Simulation summary

compound & symmetry & case & method & remark & result \\
\hline
a-Si₃N₄ with 4.3 NH₂/nm² and 4.3 NH/nm² & - & reaction N-H* + HfCp2Me2 → N-Hf(C5H5)2Me* + CH4 (HfCp2Me2 = bis(cyclopentadienyl)dimethylhafnium) at a full inhibitor layer of acetylacetone (enol) (bound by Hacac + NH2* → C5H7O2* + NH3; 3.4 per nm²), less one molecule per cell,, simulation cell cross-section 1.16 nm² & r2SCAN+rVV10 & not checked against measurements; its edge-sharing tetrahedra may be unusually reactive; one patch of a glass that a learned potential made; the slab has a lower form & transition-state energy (relative to the separated reactants) 1.91 eV; activation barrier (from the adsorbed state) 2.72 eV; shift of the transition-state energy by the inhibitor (inhibited less uninhibited surface, each at its best site) 1.84 eV; reaction energy (from the separated reactants to the adsorbed products) 0.42 eV; reaction energy (from the separated reactants to the separated products) -0.48 eV \\
perovskite BaTiO3 with 3 Ca for Ba in 8 formula units & - & one quasi-random cell, stress-free, space group Pmm2, pseudocubic axes a ≤ b ≤ c, single domain at 0 K and fixed strain & GGA-PBEsol & the same calculation in r2SCAN+rVV10 missed its lab check; the perovskite cell's tilts and polarity may come from its cation order; the cell is polar, so this may be a frozen ferroelectric's response & mean static permittivity 116; static permittivity along a 166; static permittivity along b 156; static permittivity along c 25.1 \\
amorphous InGaZnO4 (cooled at 270 K/ps) & - & O atom (bonded to 2 Ga and 1 Zn; 3.55 Å from the defect) at interstitial H (charge -1; as H on metal; nearest metals Zn at 1.6 Å, In at 1.9 Å, Zn at 2.9 Å, In at 3.1 Å and Ga at 3.2 Å) & r²SCAN & such values missed their lab check; a learned potential made the glass; usually not the lowest form at this charge; the sign means little, as η is near 1 & quadrupole coupling C_Q of ¹⁷O -3.73 MHz; field-gradient asymmetry η 0.98 \\
In-Ga-Zn oxide (amorphous, 1:3:6 metal atomic ratio) & - & Zn atom (bonded to 4 O; 3.10 Å from the defect) at interstitial H (charge -1; as a hydroxyl; nearest metals Zn at 2.5 Å, Zn at 2.6 Å, In at 2.7 Å, Ga at 3.0 Å and Zn at 3.0 Å) & LAK on r2SCAN geometries & such values missed their lab check; a learned potential made the glass; it may ionize in a larger cell; metals trap two of the electrons, and in HSE06 such forms are almost never as stable as charge +1; includes a lasting rearrangement of the glass & quadrupole coupling C_Q of ⁶⁷Zn -17.9 MHz \\
amorphous SiO₂ surface with an OH density of 4.1 nm⁻² & - & reaction O-[C3H9Si]* + Ru(acac)3 → O-Ru(acac)2* + [C3H9Si]acac (Ru(acac)3 = tris(acetylacetonato)ruthenium) at a full inhibitor layer of (dimethylamino)trimethylsilane (bound by SiMe3(NMe2) + H* → SiC3H9* + C2H7N; 2.8 per nm²), in-plane cell area 1.45 nm², pressure of the gas 10 Pa & transition-state theory on rev-vdW-DF2//r2SCAN+rVV10 & not checked against measurements; crowded by its periodic images; from a constrained structure, not a true saddle; one patch of a glass that a learned potential made; the slab has a lower form; with estimated vibrations & log10 of the rate constant of the reaction from the adsorbed state in s⁻¹ (250 °C) -31.7 \\
bare Pd(111) surface & - & N atom (in C2H6N; bonded to 2 C, and to 2 Pd of the surface) of the adsorbed product of the step SiMe3(NMe2) → SiMe3* + NMe2*, adsorbed at a surface density of 0.95 × 10¹⁴ per cm² & r2SCAN ΔSCF on r2SCAN+rVV10 geometries & not checked against measurements; the product may have lower forms & core-level N 1s binding-energy shift (relative to N bonded to 2 C and Si in gaseous SiMe3(NMe2), after adding the adsorbate-free surface's work function) -0.52 eV; initial-state part of the N 1s shift (relative to N bonded to 2 C and Si in gaseous SiMe3(NMe2), after adding the adsorbate-free surface's work function) 3.43 eV; final-state (screening) part of the N 1s shift (relative to N bonded to 2 C and Si in gaseous SiMe3(NMe2), after adding the adsorbate-free surface's work function) -3.95 eV \\
pristine Ru(0001) & - & reaction C6H6N* + H2 → aniline + H* at a full inhibitor layer of aniline (bound by aniline → C6H6N* + ½ H2; 1.9 per nm²), simulation cell cross-section 1.57 nm² & rev-vdW-DF2//r2SCAN+rVV10 & r2SCAN+rVV10 missed its lab check on layers' densities and losses & activation barrier (from the adsorbed state) 0.33 eV; transition-state energy (relative to the separated reactants) -0.07 eV; reaction energy (from the separated reactants to the adsorbed products) -0.86 eV; reaction energy (from the separated reactants to the separated products) 1.58 eV; desorption energy of the gaseous product 2.44 eV \\
gas-phase reaction [La(NCO)3]2 → 2 La(NCO)3 & - & - & a collision-limit estimate on r2SCAN-D4//PBE0-D3(BJ) & not checked against measurements; the dimer is a loose pair & log10 of an upper bound on the high-pressure rate constant in s⁻¹ (200 °C) -6.4; log10 of an upper bound on the high-pressure rate constant in s⁻¹ (300 °C) -1.7; log10 of an upper bound on the high-pressure rate constant in s⁻¹ (400 °C) 1.6 \\
hydroxylated anatase TiO2(001), with 4.7 terminal OH per nm², after replacing 1.6 OH per nm² by Cl & - & 1.28 nm² cell & rev-vdW-DF2//r2SCAN+rVV10 & - & shift of the vacuum level from the unmodified surface (against the potential deep in the slab) 0.45 eV \\
c-CH₂CHCHCHCHCH/Mo(321) & - & - & r2SCAN+rVV10//rev-vdW-DF2 & the same calculation in rev-vdW-DF2 missed its lab check & formation energy (against CH4(g) and H2(g)) 4.36 eV \\
tetragonal tantalum phosphide & #109 & free-standing [100] NW (diameter 0.78 nm), wire stoichiometry Ta₅P₅, 10 atoms in the 1D unit cell & r²SCAN & - & mean change in bond length on relaxing from the ideal cut -0.3 %; largest distance between nuclei across the wire 7.3 Å \\
aqueous-phase reaction between CH₃C(O)OOH and Si₂H₆ forming CH₃COOH and SiH₃(OSiH₃) & - & purely implicit solvation in pure water, undissociated molecules at 1 M & ωB97M-V/C-PCM//B3LYP-D4 & checked against only a few measurements & Gibbs energy of reaction at 25 °C -506.3 kJ/mol \\
TiN(100) (clean surface) & - & TiCl4 adsorbed on a full inhibitor layer of butanethiol (bound by BuSH → C4H9S* + ½ H2; 5.6 per nm²), simulation cell cross-section 1.78 nm² & transition-state theory on r2SCAN+rVV10 & not checked against measurements; the reference layer relaxed to a lower form; with estimated vibrations & log10 of the rate constant of molecular desorption in s⁻¹ (150 °C) 12.9 \\
TiF4 & Pnma & - & optB88-vdW//rev-vdW-DF2 & not checked against measurements; has imaginary modes & harmonic free energy of formation at 200 °C (from solid Ti and F2 gas at 1 bar) -3.204 eV/atom; harmonic free energy of formation at 300 °C (from solid Ti and F2 gas at 1 bar) -3.143 eV/atom; harmonic free energy of formation at 400 °C (from solid Ti and F2 gas at 1 bar) -3.083 eV/atom \\
In-Ga-Zn oxide (amorphous, 3:1:2 metal atomic ratio) & - & In atom (neighbours O at 2.12, 2.12 and 2.16 Å; H at 2.25 Å; nearest metal In at 3.11 Å; 1.95 Å from the defect) with the most spin in its sphere at an O vacancy holding one H (charge 0; as H on metal; the missing O was bonded to 3 In; nearest metals In at 2.0 Å, In at 2.2 Å, In at 2.4 Å, Zn at 3.4 Å and Zn at 3.5 Å) & HSE06 on r2SCAN geometries & not checked against measurements; a learned potential made the glass; it may ionize in a larger cell; this method's Ga and In couplings were 30 to 70% too small in two measured radicals; the isotropic part lacks core polarization; this form is never the stable one in HSE06 & isotropic ¹¹⁵In hyperfine coupling 7302 MHz; principal ¹¹⁵In hyperfine value (smallest in size) 7226 MHz; principal ¹¹⁵In hyperfine value (middle in size) 7234 MHz; principal ¹¹⁵In hyperfine value (largest in size) 7447 MHz \\
gaseous FeI & - & name: iron monoiodide & r2SCAN-D4//ωB97X-D3(BJ) & a ground state's spin is unsure & electronic energy of the quartet relative to the sextet 0.03 eV \\
gas-phase DEA channel AsH(CF₃) + e⁻ → AsH⁻ + CF₃ & - & - & ωB97M-V//ωB97X-D3(BJ) & not checked against measurements & thermochemical threshold energy at 0 K 1.53 eV \\
Hf9Ni11 & I4/m & r2SCAN structure & r2SCAN + Boltzmann transport with a constant mean free path & this method missed its lab check; the bands' parts of the mean Hall coefficient nearly cancel, so unequal scattering could change even its sign & ordinary weak-field Hall coefficient at 295 K (negative if electron-like) (field along a) 2.11 ×10⁻¹⁰ m³/C; ordinary weak-field Hall coefficient at 295 K (negative if electron-like) (field along c) 8.57 ×10⁻¹⁰ m³/C; ordinary weak-field Hall coefficient at 295 K (negative if electron-like) (averaged over directions) 4.26 ×10⁻¹⁰ m³/C \\
isolated copper adatom on an unsupported 2H-MoSe₂ monolayer & - & - & rev-vdW-DF2 & not checked against measurements & binding energy of the free neutral atom to the sheet (positive if bound) 1.26 eV \\
reaction Al(N(CH3)2)3* → Al(N(CH3)2)2* + N(CH3)2* on Al/Rh-terminated RhAl(110) precovered with 12.4 F per nm² & - & cell cross-section 1.77 nm^2 & r2SCAN+rVV10//rev-vdW-DF2 & the same calculation in rev-vdW-DF2 missed its lab check on clean surfaces' barriers; the layer has a lower arrangement that the search missed; the surface itself rearranges; the layer rearranges into a lower form than its reference; may include a further rebuilding of the surface; it binds differently on the clean surface & energy of the transition state less that on the clean surface, both relative to the gas -0.29 eV \\
TaCl5 adsorbed on hydroxylated monoclinic HfO2(-111), with 2.3 terminal OH, 2.3 bridging OH and 2.3 H2O per nm² & - & coverage 0.76 per nm², intact & r2SCAN+rVV10 & not checked against measurements; a bond of the surface opens & adsorption energy (negative if bound) -2.62 eV \\
Al-substituted polar orthorhombic ZrO₂ with Al on 6.25% of cation sites and 1.56% of the O sites vacant to compensate it & - & (111) film, in-plane biaxial strain +1%, a single quasi-random Zr₃₀Al₂O₆₃ configuration, best (lowest) unconstrained path found for reversing P in 32 f.u. & r²SCAN & not checked against measurements & switching barrier 22.9 meV per formula unit \\
(2×1)-reconstructed Si₀.₅Ge₀.₅(100) surface with one H bonded to each dimer atom and 0.8 HF per nm² added afterward & - & recoil ejection of F from the surface, single recoil event of 8.212 eV, F knocked outward at 0° to the surface normal, starting 0.76 Å below the highest atom, 1 F-Si bond to the substrate, 1.22 nm² supercell at 0 K & r2SCAN molecular dynamics & - & magnetic moment within the F's atomic spheres (at 64.56 fs) 0.45 μB; magnetic moment within the F's atomic spheres (at 81.06 fs) 0.49 μB \\
[Co(NO₃)(H₂O)₅]⁺ cation in water & - & octahedral, quartet, ligand bound by 1 O; ligand, in any protonation state: nitrate & ωB97M-V/SMD//B3LYP-D4 with 12 explicit outer waters & - & total intrinsic atomic orbital charge on the outer waters 0.35 e \\
CH2 adsorbed on Al-terminated γ-TiAl(110) & - & - & rev-vdW-DF2 & - & net Bader charge on the adsorbate -1.48 e; work function change on adsorption (one adsorbate per 1.37 nm²) -0.16 eV; highest harmonic wavenumber of the adsorbate 2977 cm-1 \\
dissociation of adsorbed Si₂ into 2 Si adatoms on the Al-terminated Al₃Ti(110) surface & - & - & RPBE//rev-vdW-DF2 & - & activation barrier from the adsorbed reactant 0.26 eV \\
polar dissociation of an isolated IrOF₃ molecule to IrF₃⁺ and O⁻ by electron impact & - & - & B2GP-PLYP-D3(BJ)//ωB97X-D3(BJ) & not checked against measurements; includes a large, rough spin-orbit shift; a ground state's spin is unsure & thermochemical threshold energy at 0 K 13.73 eV \\
wurtzite AlN & P63mc & Si on N's site, in its lowest form at each charge & HSE & not checked against measurements & transition level above the valence band top at a hydrostatic volume change of -1.5% (+1/0) 2.316 eV; transition level above the valence band top at a hydrostatic volume change of +1.5% (+1/0) 2.251 eV; transition level above the valence band top at -2% biaxial strain in the (001) plane (+1/0) 2.532 eV; transition level above the valence band top at +2% biaxial strain in the (001) plane (+1/0) 2.040 eV; transition level above the valence band top at -1% strain under uniaxial stress along [100] in the most favourable orientation (+1/0) 2.293 eV; transition level above the valence band top at +1% strain under uniaxial stress along [100] in the most favourable orientation (+1/0) 2.265 eV \\
neutral Fe atom interacting with a neutral Zr atom in vacuum & - & spin-polarized (unrestricted), lowest state found & scalar-relativistic r2SCAN & - & expectation value of S² (1.2 Å apart) 0.24; expectation value of S² (1.3 Å apart) 0.29; expectation value of S² (1.4 Å apart) 0.29; expectation value of S² (1.5 Å apart) 0.24; expectation value of S² (1.6 Å apart) 0.17; expectation value of S² (1.8 Å apart) 0.67 \\
bare Rh(111) surface & - & C atom (in C5H5Ru; bonded to H, 2 C and Ru; one of 5 alike) of the adsorbed product of the step RuCp2 → Ru(C5H5)* + C5H5*, adsorbed at a surface density of 1.01 × 10¹⁴ per cm² & RPBE ΔSCF on r2SCAN+rVV10 geometries & its lab check passed, but had no case like this; the product may have lower forms & core-level C 1s binding energy (from the Fermi level, calibrated to one measured line) 284.51 eV \\
GaAl7N8 & Cm & interstitial Mg, an ordered alloy, with the pure elements as reservoirs & HSE & a lower state may be missing; not checked against measurements & formation energy with Fermi level in mid gap 4.27 eV; most stable charge with Fermi level in mid gap 2 e; formation energy with Fermi level at valence band top (charge +2) -0.96 eV; formation energy with Fermi level at valence band top (charge 0) 7.69 eV \\
gas-phase reaction TiCl4 + cyclo[CH2SiH2CH2SiH2] → Ti(CH2SiH2CH2SiH2Cl)Cl3 & - & second reactant: a molecular model of a carbosilane ring of two Si; surface modeled: a low-k organosilicate & transition-state theory with Eckart tunneling on CCSD(T)//ωB97X-D3(BJ) & not checked against measurements; another of the model's groups binds in the highest saddle, which may lie too low; its basis overbinds saddles with such heavy atoms, so the barrier is probably too low & log10 of the rate constant in cm³ molecule⁻¹ s⁻¹ (100 °C, high-pressure limit) -33.0; log10 of the rate constant in cm³ molecule⁻¹ s⁻¹ (200 °C, high-pressure limit) -29.1; log10 of the rate constant in cm³ molecule⁻¹ s⁻¹ (300 °C, high-pressure limit) -26.6; log10 of the rate constant in cm³ molecule⁻¹ s⁻¹ (400 °C, high-pressure limit) -24.8 \\